Simulation summary

## Sc2PN (P4/mmm)
HISS results
DOS near EF (about ±0.4 eV): 0.026 states/eV per atom
highest Γ-point phonon frequency of the simulation cell: 475.6 cm^-1

## monoclinic titanium niobium silicide TiNb3Si8 (#8)
vdW-DF results
DOS near EF (about ±0.4 eV): 0.428 states/eV per atom